the reaction HCOOH* → HCOO* + H* on Co(0001) by r2SCAN+rVV10//rev-vdW-DF2 (remark: not checked against measurements) → reaction energy (each species adsorbed separately) -0.94 eV
bare Ru(0001), reaction RuO4 → RuO3* + O* at a full inhibitor layer of acetylacetone (enol) (bound by Hacac → C5H7O2* + ½ H2; 2.5 per nm²), less one molecule per cell,, 1.57 nm² cell by optB88-vdW//r2SCAN+rVV10 (remark: not checked against measurements; other bonds change too) → reaction energy (from the separated reactants to the adsorbed products) -5.37 eV
Si(100)-(2×1), with one H on each dimer atom, etch step (*Si)2SiF2 + F(g) → (*Si)SiF3 + *Si• (F• breaking the Si-Si back bond; once the site has reacted with 1 HF), 1.18 nm² cell by rev-vdW-DF2//r2SCAN+rVV10 (remark: not checked against measurements; the path was followed in a higher electronic state) → reaction energy (from the separated reactants to the product) -4.10 eV
surface reaction CCHOH_ads → CCHO_ads + H_ads on single-crystal Ir(111) by optB88-vdW//rev-vdW-DF2 (remark: not checked against measurements) → reaction energy (each species adsorbed separately) 0.21 eV
the reaction CoCl2* + H* → CoCl* + HCl* on Co/Si-terminated CoSi(100) by rev-vdW-DF2 (remark: this method puts whole depositions too far uphill) → reaction energy (each species adsorbed separately) 1.40 eV
monoclinic ZrO2(-111), hydroxylated (4.5 bridging OH per nm²), reaction [C6H6N]* + Ru(tmm)(CO)3 → [C6H6N]Ru(tmm)(CO)2* + CO (Ru(tmm)(CO)3 = tricarbonyl(trimethylenemethane)ruthenium) at a full inhibitor layer of aniline (bound by aniline + OH* → C6H6N* + H2O; 2.3 per nm²), 1.33 nm² supercell by rev-vdW-DF2//r2SCAN+rVV10 (remark: not checked against measurements) → reaction energy (from the separated reactants to the adsorbed products) 0.85 eV
reaction SiH2Cl2* → SiH2Cl* + Cl* on Si-terminated C54-TiSi2(111) precovered with 10.3 Cl per nm², surface cell area 1.36 nm² by optB88-vdW//rev-vdW-DF2 (remark: not checked against measurements; the surface itself rearranges; the layer rearranges into a lower form than its reference; an adsorbed state may be short-lived; the layer has a lower arrangement that the search missed; may include a further rebuilding of the surface) → reaction energy (each species adsorbed separately) 0.22 eV
clean GaN (10-10), reaction Mg(C5H5)2(g) → MgC5H5* + C5H5* (dissociative adsorption; MgC5H5 goes to the N atom and C5H5 to the Ga atom) at two bonded surface atoms (bare Ga and bare N), 1.32 nm² surface cell by HSE06-D3(BJ)//r2SCAN+rVV10 (remark: not checked against measurements) → reaction energy (from the separated reactants to the product, at the best site found) -1.44 eV
x = 1.75 composition of a-SiOₓ modeled by Si40O70, reaction Si-O + NH3 → Si-NH2 + H-O of one molecule with one Si-O bond, single typical bond, r = 1.63 Å, nearest neighbors 3 O + 1 Si for the attacked Si and 2 Si for the leaving O, θ(Si–O–Si) = 144° by rev-vdW-DF2 on r2SCAN+rVV10 geometries (remark: the same calculation in r2SCAN+rVV10 missed its lab check on reaction energies; the glass is a bond-switching model; other bonds change too) → reaction energy (from the free gas and the empty glass, negative if favourable) 1.20 eV
the reaction SiH2OH* → SiH2* + OH* on Si-terminated tetragonal WSi2(112) by RPBE//rev-vdW-DF2 (remark: not checked against measurements) → reaction energy (each species adsorbed separately) -0.52 eV
surface reaction HN(CH3)2_ads → CH3NHCH2_ads + H_ads on single-crystal W(110) by r2SCAN+rVV10//rev-vdW-DF2 (remark: not checked against measurements) → reaction energy (each species adsorbed separately) -0.94 eV
vitreous Zn2SiO4, reaction Si-O + HF → Si-F + H-O of one molecule with one Si-O bond, single typical site, bond length 1.65 Å, target Si coordination: 4 O, leaving O coordination: 1 Si and 2 Zn, angles to the bond at O: 117°, 134° by rev-vdW-DF2 on r2SCAN+rVV10 geometries (remark: the same calculation in r2SCAN+rVV10 missed its lab check on reaction energies; a learned potential made the glass; other bonds change too; the search is unsure in glasses with a metal) → reaction energy (from the free gas and the empty glass, negative if favourable) 0.25 eV
fluorinated α-Al2O3(0001), with 15.3 F per nm², ligand transfer F* + AlCl(CH3)2 → Cl* + AlF(CH3)2, which hands Cl to a top Al atom (originally bonded to 3 O and 3 F; already with 1 Cl in place of as many F), 1.37 nm² cell by RPBE//r2SCAN+rVV10 (remark: not checked against measurements; a surface atom is also pulled from its site; the product has a lower form) → reaction energy (from the separated reactants to the separated products) 1.15 eV, desorption energy of the gaseous product 0.48 eV
amorphous Si3N4, surface groups: 4.3 NH2/nm² + 4.3 NH/nm², reaction [C5H9O2]* + MoO2Cl2 → Cl* + [C5H9O2]MoO2Cl at a full inhibitor layer of pivalic acid (bound by tBuCOOH + NH2* → C5H9O2* + NH3; 3.4 per nm²), 1.16 nm² supercell by r2SCAN+rVV10 (remark: not checked against measurements; its edge-sharing tetrahedra may be unusually reactive; one patch of a glass that a learned potential made; the slab has a lower form) → reaction energy (from the separated reactants to the separated products) 0.29 eV
otherwise H-covered Ge(001)-2×1, reaction Ga(CH3)2* + H* → GaCH3* + CH4(g) (elimination from an adsorbed fragment; the group's CH3 leaves with the other site's H) at neighbouring atoms of two dimers in one row (Ge-Ga(CH3)2 and Ge-H), 2.56 nm² cell by RPBE//r2SCAN+rVV10 (remark: not checked against measurements) → reaction energy (to the separated products) -0.20 eV, reaction energy (to the adsorbed products, before desorption) 0.03 eV, desorption energy of the gaseous product -0.23 eV
clean Rh(111), reaction NMe2* + H* → HNMe2 (ligand's removal by adsorbed hydrogen; following HNMe2 → NMe2* + H*), 0.99 nm² surface cell by rev-vdW-DF2//r2SCAN+rVV10 (remark: not checked against measurements; its electronic state is in doubt; r2SCAN+rVV10's magnetism here may be an artefact) → reaction energy (to the separated products) 1.27 eV, reaction energy (to the adsorbed products, before desorption) -0.12 eV, desorption energy of the gaseous product 1.39 eV
reaction AlCpI2* → AlCpI* + I* on Al/Rh-terminated RhAl(110) by RPBE//rev-vdW-DF2 (remark: this method puts whole depositions too far uphill) → reaction energy (each species adsorbed separately) -0.78 eV
the reaction cyclo[CH2CH2CHCHCH]* → CpH* + H* on Ni(111) by RPBE//rev-vdW-DF2 (remark: not checked against measurements) → reaction energy (each species adsorbed separately) -0.08 eV
OCHC(O)O + O → OC(O)CO + OH reaction with all species adsorbed on Cu(111) by r2SCAN+rVV10//rev-vdW-DF2 (remark: not checked against measurements) → reaction energy (each species adsorbed separately) -0.02 eV
reaction MoO2(acac)2* → MoO2(acac)* + acac* on Mo(111), acac: acetylacetonate by RPBE//rev-vdW-DF2 (remark: this method puts whole depositions too far uphill) → reaction energy (each species adsorbed separately) -1.12 eV
Si0.5Ge0.5(100)-2×1 surface with one hydrogen atom bonded to each end of every dimer, reaction Ge-H* + BCl3 → Ge-Cl* + BHCl2, 1.22 nm² supercell by HSE06-D3(BJ)//r2SCAN+rVV10 (remark: not checked against measurements; one random arrangement of the alloy) → reaction energy (from the separated reactants to the adsorbed products) -0.49 eV, reaction energy (from the separated reactants to the separated products) -0.12 eV, desorption energy of the gaseous product 0.36 eV
decomposition of the NH adsorbate to H and N adatoms on mixed Co/Si-terminated CoSi2(110) by rev-vdW-DF2 (remark: not checked against measurements) → reaction energy (each species adsorbed separately) 0.90 eV
surface reaction TiF4* + AlI3* ⟶ AlFI3* + TiF3* on the Al-terminated Al3Ti(110) slab by RPBE//rev-vdW-DF2 (remark: this method puts whole depositions too far uphill) → reaction energy (each species adsorbed separately) 1.01 eV
dissociation of adsorbed MoO(OH)Br2 into adsorbed MoO2Br2 and H on Mo/N-terminated β-Mo2N(001) by optB88-vdW//rev-vdW-DF2 (remark: this method puts whole depositions too far uphill) → reaction energy (each species adsorbed separately) -0.75 eV